Calculated properties

[r2SCAN+rVV10] Bi2SmTl3S6 (C2/m): mean electron effective mass = 0.27 electron masses